DFT results

nitrogen substituting for oxygen in amorphous InGaZnO<sub>4</sub>, fourfold-coordinated O site, originally 1.97 Å from Zn, 2.01 Å from Ga, 2.11 and 2.54 Å from two In; DD-PBE0 (remark: a learned potential made the glass; not checked against measurements, and a related check on crystals missed; one site in one model); reaction energy ΔE for V_O (charge 0) + ½N<sub>2</sub> → filled site (charge -1) with E<sub>F</sub> at the conduction band minimum (negative if favourable) 0.25 eV; reaction energy ΔE for V_O (charge +2) + ½N<sub>2</sub> → filled site (charge -1) with E<sub>F</sub> at the conduction band minimum (negative if favourable) -0.98 eV
Ir/Cu(100) (single adatom); r²SCAN+rVV10 (remark: this method missed its lab check on metal adatoms); adatom adsorption energy, E<sub>ads</sub> = E(slab+atom) − E(slab) − E(atom) -5.024 eV
bare Mo(110) surface, tetrakis(dimethylamido)molybdenum adsorbed on a full inhibitor layer of acetylacetone (enol) (bound by Hacac → C5H7O2* + ½ H2; 3.3 per nm²), less one molecule per cell,, 1.54 nm² supercell, gas pressure 10 Pa; transition-state theory on r²SCAN+rVV10 (remark: not checked against measurements; with estimated vibrations); base-10 logarithm of the equilibrium fractional coverage of the intact adsorbate at 250 °C, without reactions -6.7
Si(100)(2×1) with two H atoms per dimer (one on each Si), etch step F2(g) → F (on a further Si) + F (on the site's own Sn and its neighbour Si), with the surface's Sn-Si parted (the first reaction of F2 near the Sn-Si back bond of (*Si)2(*SiH)SnH; Sn in place of the reacting Si atom), supercell cross-section 1.18 nm²; RPBE//r²SCAN+rVV10 (remark: not checked against measurements); E<sub>rxn</sub> (product minus isolated reactants) -5.31 eV
In-Ga-Zn oxide (amorphous, 1:3:2 metal atomic ratio), O atom (neighbours Ga at 1.91 Å (which has 5 O), Zn at 1.94 Å (4 O), Zn at 2.07 Å (4 O), Zn at 2.22 Å (4 O); 3.93 Å from the defect) at an O vacancy (charge 0; the missing O was bonded to 3 In and 1 Ga; nearest metals Ga at 1.7 Å, In at 2.2 Å, In at 2.5 Å, In at 2.6 Å and Zn at 3.1 Å), 1 eV broadening, energies calibrated against the measured ZnO peak; r²SCAN with half a core hole (remark: such values missed their lab check; a learned potential made the glass); onset energy of the oxygen K-edge NEXAFS spectrum at the 0.25 Mb level 532.41 eV; absorption-weighted mean photon energy ⟨E⟩ at the O K edge from 528 to 548 eV 538.81 eV; oxygen K-edge absorption peak energy (1st of 3 peaks) 535.3 eV; energy position of oxygen K-edge XANES peak 2 of 3 543.8 eV; photon energy at the 3rd of 3 O K-edge absorption maxima 546.3 eV
wurtzite AlN with 25% Zn and 25% Ge on the cation sublattice, σ = 0, single SQS configuration, Al<sub>24</sub>Zn<sub>12</sub>Ge<sub>12</sub>N<sub>48</sub>; r²SCAN+rVV10; crystallographic density 4.726 g/cm^3; effective polar phonon frequency normal to the c axis 583 cm⁻¹; effective IR-active phonon frequency for E ∥ c 561 cm⁻¹
monoclinic hafnium dioxide, Ta substitutional on Hf, charge -1, spin 1, about C1 symmetry, nucleus: Hf with 7 O at 2.06 to 2.24 Å, 4.04 Å from the atom with the most spin; PBEsol on HSE06 geometries; net spin within the atom's Voronoi cell 0.013 electrons
gaseous NbCl2, name: niobium dichloride; binary-encounter-Bethe (BEB) theory on Hartree-Fock orbitals with an ωB97M-V threshold (remark: not checked against measurements; Hartree-Fock's electronic state may differ from DFT's); electron-impact ionization rate constant (Maxwellian EEDF, T<sub>e</sub> = 2 eV) 3.8e-16 m³/s; electron-impact ionization rate constant (Maxwellian EEDF, T<sub>e</sub> = 3 eV) 2.8e-15 m³/s; electron-impact ionization rate constant (Maxwellian EEDF, T<sub>e</sub> = 5 eV) 1.7e-14 m³/s; electron-impact ionization rate constant (Maxwellian EEDF, T<sub>e</sub> = 10 eV) 8.4e-14 m³/s
gas-phase reaction GaH2Ph → GaH + C6H6; CCSD(T)//PBE0-D3(BJ) (remark: not checked against measurements); one-step activation enthalpy at 298 K 263.0 kJ/mol
N adsorbed on the Ru(0001) surface with 1.9 preadsorbed EtCp ligands per nm², cell cross-section 1.59 nm^2; rev-vdW-DF2; nearest surface Ru distance from adsorbate N 1.92 Å
fluorine-passivated α-Al<sub>2</sub>O<sub>3</sub>(0001) with 10.2 fluorine atoms per nm², reaction Al* + 3 F* + 2 Si(CH3)3(OCH3)(g) → Al vacancy + AlF(OCH3)2(g) + 2 SiF(CH3)3(g) at a top Al atom (originally bonded to 3 F and 3 O), for a reconstructed variant of the surface, lateral cell area 1.37 nm²; HSE06-D3(BJ)//r²SCAN+rVV10 (remark: r2SCAN+rVV10 missed its lab check on which materials etch; the starting site has a lower form; the surface has many rebuilt forms, and lower ones may exist); energy of the overall reaction per atom removed 4.47 eV
HCl adsorbed on the Si-precovered (2.6 nm⁻²), Ni/Si-terminated (111) surface of NiSi, cell cross-section 1.16 nm^2; rev-vdW-DF2 (remark: this method missed its lab check on clean surfaces); adsorption energy, with more negative values meaning stronger binding -0.25 eV; ΔΔE_ads vs. clean surface (positive = weaker binding) 0.03 eV
an isolated pair of neutral C and Rh atoms, lowest electronic state found, head-on collision, by centre-of-mass energy; scalar-relativistic LDA (remark: not checked against measurements); classical turning point at 1 eV 1.186 Å; classical turning point at 3 eV 1.158 Å; classical turning point at 10 eV 1.084 Å; classical turning point at 30 eV 0.963 Å; classical turning point at 100 eV 0.787 Å; classical turning point at 300 eV 0.607 Å
SiO2 on the polar faces of 4H-SiC, O atom (bonded to 2 Si at 1.67 to 1.68 Å with an angle of 120°; 5.9 Å from the defect's centre; 1.0 Å into the amorphous SiO2 from the interface at the Si face (0001) of 4H-SiC) at interstitial H (charge -1; 4.7 Å into the amorphous SiO2 from the interface at the C face (000-1) of 4H-SiC) in a stack; r²SCAN ΔSCF on HSE06 geometries (remark: atoms' shifts narrowly missed their lab check; one small model of the interface); O 1s BE shift vs. the same atom without the defect -0.51 eV
the reactant complex of the gas-phase ligand exchange Rh(CH2CHCH2)3 + AlH(CH3)2 → RhH(CH2CHCH2)2 + Al(CH2CHCH2)(CH3)2, singlet; ωB97M-V//ωB97X-D3(BJ) (remark: not checked against measurements); enthalpy at 298 K with respect to the infinitely separated reactants -48.0 kJ/mol
an adlayer of atomic O on Sc/Si-terminated ScSi(010) (axes c < a < b), 1.16 nm² cell; RPBE//rev-vdW-DF2 (remark: not checked against measurements; the surface itself rearranges); E<sub>f</sub> per adsorbate at 13.8 nm⁻² (average, referenced to O<sub>2</sub>(g)) -3.79 eV